shorted metal/ferroelectric/metal capacitor with P4mm PbTiO3 (001) on SrO-ended SrRuO3(001) (bottom) and under SrO-ended SrMoO3(001) (top), 17 cation planes thick, ending in TiO2, cubic perovskite SrRuO3 and cubic perovskite SrMoO3 strained to fit the film, abrupt single-domain model, polarized away from the top interface, reached by spontaneous reversal from the opposite polarity by TASK on r²SCAN+rVV10 geometries (remark: the same calculation in HSE06 missed its lab check; carriers spilled into the film in r2SCAN+rVV10, so barriers and fields reflect a pinned band edge, not the interface) → electron Schottky barrier height with polarization pointing away from the interface 0.96 eV, n-type Schottky barrier with polarisation pointing towards the interface -0.34 eV, hole SBH at the interface on the tail side of the polarization vector 1.52 eV, p-type Schottky barrier with polarisation pointing towards the interface 2.82 eV
Ge(111), with one Br on each top Ge atom, etch step Br2(g) → Br (on a further Br) + Br (on the site's neighbour Br and a further Br), with none of the surface's bonds parted (the first reaction of Br2 near the Ge-Ge back bond of (*Ge)3GeBr), 1.25 nm² cell by RPBE//r²SCAN+rVV10 (remark: r2SCAN+rVV10 missed its lab check on barriers; a lower path may exist; another bond may react more easily) → activation energy E_a with respect to the adsorbed reactant state 2.35 eV, barrier height relative to the separated reactants 2.40 eV, E_a (reverse) 0.34 eV, overall activation barrier ΔE‡ (largest uphill difference between any state and a subsequent one) 2.40 eV
a Ga dangling bond (backed by three As) near the interface of HfO2 on GaAs(110), 1.0 Å into the GaAs from interface 1, the upper (110) face of GaAs against HfO2, total charge +1, reaction: Ga-H → bare Ga + H in a nearby bond by HISS + transition-state theory with a kT/h prefactor (remark: one path at one site in one model; the bonds that change differ from those named; not checked against measurements) → log10 of the backward rate constant in s⁻¹, including ZPE correction, at 125 °C 9.7, log10 of the backward rate constant in s⁻¹, including ZPE correction, at 400 °C 11.2
amorphous In-Zn-O with In:Zn = 5:1, O atom (bonded to 3 In and 1 Zn; 3.34 Å from the defect) at an O vacancy (charge +2; the missing O was bonded to 4 In; nearest metals In at 1.8 Å, In at 2.4 Å, In at 2.9 Å, In at 3.0 Å and Zn at 3.2 Å) by HSE06 on r²SCAN geometries (remark: such values missed their lab check; a learned potential made the glass) → ¹⁷O quadrupolar coupling constant C_Q 3.03 MHz
amorphous In-Zn-O with In:Zn = 1:3, O atom (bonded to 3 In and 1 Zn; 3.52 Å from the defect) at interstitial H (charge +1; as a hydroxyl; nearest metals Zn at 2.3 Å, Zn at 2.5 Å, In at 2.6 Å, In at 2.9 Å and Zn at 2.9 Å) by HSE06 on r²SCAN geometries (remark: such values missed their lab check; a learned potential made the glass; includes a lasting rearrangement of the glass) → ¹⁷O quadrupolar coupling constant C_Q 2.50 MHz
HF2⁻ attack on the Si-O bond of Si(OH)2-O in the Si(OH)2O(SiH2O)4 ring, a cluster model of SiO2, in water, 3 additional explicit H₂O, etchant at 1 mol L⁻¹, associative reaction path by ωB97M-V/C-PCM//B3LYP-D4 (remark: this method missed its lab check; rough, as its top isn't a saddle) → Gibbs free energy of activation ΔG‡ at 25 °C for the greatest climb from the reactants or any previously reached minimum 42.8 kJ/mol, log10 k (Eyring, per bond, k in s⁻¹, 25 °C, 1 M etchant) 5.3
gaseous Zr(NMe2)3(O2CH), name: tris(dimethylamido)(formato)zirconium by G0W0@ωB97X-D3(BJ)//ωB97X-D3(BJ) (remark: not checked against measurements) → E_B of occupied level 1 (numbered from the HOMO, degenerate levels grouped) 8.1 eV, E_B of occupied level 2 (numbered from the HOMO, degenerate levels grouped) 8.4 eV, E_B of occupied level 3 (numbered from the HOMO, degenerate levels grouped) 10.6 eV, E_B of occupied level 4 (numbered from the HOMO, degenerate levels grouped) 10.8 eV, E_B of occupied level 5 (numbered from the HOMO, degenerate levels grouped) 11.2 eV, E_B of occupied level 6 (numbered from the HOMO, degenerate levels grouped) 11.7 eV
the gas-phase dissociative ionization e⁻ + Cr(CO)4(PF3) → Cr(CO)3(PF3) + CO⁺ + 2 e⁻ by B2GP-PLYP-D3(BJ)//ωB97X-D3(BJ) (remark: not checked against measurements) → reaction threshold energy from thermochemistry at 0 K 15.96 eV